First-principles data

[HSE06] O4RaSn3 (space group P-62c, #190): calculated band gap = 2.58 eV
[r²SCAN] (103) Bi12In3NiO28 surface (space group P1, #1): surface energy = 0.69 J/m2
[r²SCAN] CuNa2Se4Ta (space group P-42m, #111): energy of formation = -0.96 eV/atom
[r²SCAN] AgIn2AsSe2 (space group I-4m2): density = 5.59 g/cm³, energy above competing phases = 10 meV/atom, cohesive energy = 3.08 eV/atom
[r²SCAN+rVV10] trigonal iridium ditelluride: density = 10.17 g/cm³, cohesive energy = 4.51 eV/atom, states at Fermi level = 0.566 per eV per atom; vs experiment: density = 10.3 g/cm³ (X-ray density)
[r²SCAN] SiTiW (space group P-62m, #189): density = 9.59 g/cm³, energy above competing phases = 97 meV/atom, cohesive energy = 6.26 eV/atom, states at Fermi level = 0.83 per eV per atom
[r²SCAN+rVV10] Ca4CdSe5 (space group R3m, #160): net moment = 0.00 μB/atom
[r²SCAN+rVV10] Nb2Te6Zr (space group C2/m, #12): barrier to sliding = 4.50 meV/Å², barrier to sliding, at the harder gap if there are two = 4.50 meV/Å²
[r²SCAN] (11-22) In3MgTm5 surface (space group P63/mcm, #193): surface energy = 1.19 J/m2
[r²SCAN+rVV10] ZnGa2GeN4 (space group I-42m): bulk modulus = 196 GPa
[r²SCAN] Au2Hf (space group Immm, #71): density = 17.27 g/cm³, energy above competing phases = -40 meV/atom, cohesive energy = 5.00 eV/atom, states at Fermi level = 0.34 per eV per atom
[r²SCAN] CaAl2Si2-type As2BaMg2 (space group P-3m1, #164): density = 4.14 g/cm³, energy above competing phases = -122 meV/atom, cohesive energy = 3.39 eV/atom
[r²SCAN+rVV10] SiZr3 (space group P42/n, #86): bulk modulus = 119 GPa
[rev-vdW-DF2] Sr2N (space group R-3m): exfoliation energy = 55.8 meV/Å²
[G0W0 from r²SCAN] KScS2 (space group R-3m): calculated band gap by G0W0 = 3.51 eV
[r²SCAN] La3Ni6Zn5 (space group Immm): mean energy of a set of vacancies = 0.87 eV
[r²SCAN] AlAsGaP (space group R3m, #160), neutral missing Al atom (v(Al)), Al-rich: defect formation energy = 4.62 eV
[r²SCAN] O3Sr2Y (space group Immm, #71): shear modulus = 71 GPa, Young's modulus = 176 GPa
[r²SCAN+rVV10] CsCu3O2 (space group P-3m1, #164): net moment = 0.00 μB/atom
[r²SCAN] BaZr(BO3)2 (space group R-3): density = 4.37 g/cm³, energy above competing phases = -23 meV/atom, cohesive energy = 6.89 eV/atom
[r²SCAN+rVV10] (113) Ga2SiTe surface (space group P-4m2, #115): surface energy = 0.85 J/m2
[r²SCAN] (010) CuMgZn surface (space group Imma, #74): work function = 4.03 eV
[G0W0 from r²SCAN] BiO6SbW (space group C2, #5), against: GaAs: calculated band gap by G0W0 = 2.89 eV
[r²SCAN] MgTi35 (space group P-6m2), no spin: energy of formation = 0.03 eV/atom
[r²SCAN] fluorite hafnium oxide: bulk modulus = 271 GPa; vs experiment: HfO2 (PbCl2 type, Pnma): bulk modulus = 340 GPa
[r²SCAN+U] Fe6O15Ti4 (space group P-1, #2): bulk modulus = 191 GPa
[r²SCAN] (0001) Co5Ga2Sm2 surface (space group R-3m, #166): surface energy = 1.39 J/m2
[r²SCAN] rock salt calcium selenide (space group Fm-3m, #225): calculated least direct gap = 3.46 eV; vs experiment: smallest direct gap = 4.9 eV (NaCl type, single crystal, 2 K, direct gap at X point)
[r²SCAN] AgCu4Tm (space group F-43m, #216): shear modulus = 47 GPa, Young's modulus = 125 GPa
[r²SCAN] (0001) Ge3Zr5 surface (space group P63/mcm, #193) (remark: on the Zr side of (0001), O next to Zr, H to Ge and Zr): barrier to splitting adsorbed H2O in r2SCAN = 0.19 eV, transition-state energy for splitting H2O in r2SCAN = -0.744 eV
[r²SCAN] (100) strontium magnesium tungstate surface (space group I4/m, #87): surface energy = 1.23 J/m2
[r²SCAN+rVV10] Gd2In3Sn3 (space group Pmmm): largest atomic moment = 7.15 μB, magnetisation = 0.00 T, size of the spin polarisation at Fermi level = 0.00 %, lead of parallel spins over the best other order = -33 meV per magnetic atom